Computed values

[DFT (r2SCAN)] trigonal V2W3CN4 (P3m1), neutral tungsten vacancy (Vac_W) (site 3 of 3), 40-atom supercell: DOS within ~0.4 eV of E_F = 0.196 states/eV per atom
[r2SCAN+rVV10] Nb5Si3 (Fmmm), Au substituting for Si (site 2 of 3), 1 in 12: DOS within ~0.4 eV of E_F = 0.357 states/eV per atom
[AM05] monoclinic Sc5Ir6Sn (C2/m), titanium replacing scandium (Ti_Sc) (site 2 of 3), 1 in every 10 substituted: DOS within ~0.4 eV of E_F = 0.337 states/eV per atom
[DFT (r2SCAN)] cubic KTaO3 (Pm-3m), lead replacing potassium (Pb_K), 1 in every 8 substituted: length of lattice vector a = 4.003 Å, average of the 12 shortest interatomic distances from the doping site = 2.802 Å, change in average atomic volume = 0.527 %
[DFT (PBEsol)] Hf5Pd3 (P4/mmm), (110) surface, 4.6 Å film: work function = 3.97 eV
[DFT (PBEsol)] Al8Si (I4/mmm), (101) surface, 7.2 Å film: work function = 4.23 eV
[HSE03] trigonal NbCoTe2 (P3m1), freestanding sheet, 2-layer slab (remark: doubtful: the run may have ended in a false, metastable or unconverged electronic or spin state): computed E_gap = 0.20 eV
[PET-OMat-S (machine-learned potential)] orthorhombic Nb4Ag3AuIn4 (Imm2): G_H = 39.64 GPa, Young's modulus E in the Hill approximation = 105.6 GPa, highest Γ-point phonon frequency of the simulation cell = 186.9 1/cm, NbAuIn–NbAgIn mixing energy (P63/mmc endmembers as reference) = -0.329 meV atom⁻¹, ν_VRH = 0.331, speed of sound (longitudinal, polycrystalline) = 4.025 km/s
[DFT (PBEsol)] monoclinic Ti6C3N2 (C2/m): DOS within ~0.4 eV of E_F = 0.346 states/eV per atom
[SCAN] Sr2Ta2O7 (C2/m) (remark: doubtful: it includes the strain energy of another functional's geometry): E_form = -3.26 eV atom⁻¹
[DFT (r2SCAN)] Sr2CaPd4In3 (C222), Y substituting for Sr, 1 in 6: DOS within ~0.4 eV of E_F = 0.543 states/eV per atom
[hybrid DFT (HSE06)] tetragonal Sc4TiAs5 (I4/m), neutral arsenic vacancy (V_As) (next to 4 Sc and 2 Ti), 40-atom simulation cell, with respect to the elemental phases (remark: doubtful: it includes the strain energy of another functional's geometry): formation energy E_f = 3.23 eV
[PET-OMAD-S (machine-learned potential)] tetragonal Ta5Ti6NbAl12 (I4/mmm): G_H = 64.93 GPa, Young's modulus E in the Hill approximation = 167.0 GPa, highest Γ-point phonon frequency of the simulation cell = 348.4 1/cm, TiNbAl2–TaTiAl2 mixing energy (P4/mmm endmembers as reference) = -0.025 meV atom⁻¹, ν_VRH = 0.286
[DFT (r2SCAN)] orthorhombic AgCo2GaF8 (Cmmm), neutral cobalt vacancy (V_Co), 24-atom supercell (remark: not the ground state): average displacement of first-nearest-neighbor atoms away from the defect site = 0.241 Å, maximum host-atom displacement Δr_max = 0.434 Å
[hybrid DFT (HSE06)] orthorhombic Ga3AlP2Sb2 (Pmm2), mercury replacing gallium (Hg_Ga) (site 2 of 3), dopant: Hg, 4.17%: computed largest E_g near the Fermi energy = 0.624 eV, computed E_gap (HOMO-LUMO) = 0.000 eV
[DFT (r2SCAN)] HfNiSi2 (P4/nmm), (100) surface, 7.3 Å film: work function = 4.34 eV
[r2SCAN+D3(BJ)] trigonal Ga8RhSe7 (P-3m1), far configuration: shortest Rh···Rh pair distance d_min = 4.495 Å
[vdW-DF2] monoclinic TlAuI6 (C2/m), (110) facet, film 12.9 angstroms in thickness (remark: doubtful: it includes the strain energy of another functional's geometry): surface energy σ = 0.14 J/m^2
[BEEF-vdW] Ag5Zn2Ga4 (C2/m): DOS within ~0.4 eV of E_F = 0.294 states/eV per atom
[DFT (r2SCAN)] tetragonal CsAlTe2 (I4/mcm), silicon replacing aluminum (Si_Al), 1 in every 8 substituted: length of lattice vector a = 9.219 Å, unit cell dimension c = 7.170 Å, average of the 4 shortest interatomic distances from the doping site = 2.705 Å, change in average atomic volume = 0.104 %
[PBEsol+DMFT] rhombohedral MnIn2HfO6 (R3), neutral antisite hafnium on the manganese sublattice (Hf_Mn), 40-atom supercell: largest paramagnetic-state d-shell local moment at long times = 4.841 μB, highest instantaneous on-site magnetic moment of the d electrons = 4.857 μB
[PBEsol+DMFT] cubic SrFeO3, iridium replacing strontium (Ir_Sr), 1 in every 8 substituted: largest paramagnetic-state d-shell local moment at long times = 4.380 μB, highest instantaneous on-site magnetic moment of the d electrons = 4.450 μB
[DFT (r2SCAN)] monoclinic LiScSi2O6 (C2/c): E_form = -3.18 eV atom⁻¹
[HSE06+D3(BJ)] Sn4SSe7 (Cm) (remark: doubtful): m_e* = 0.33 m_e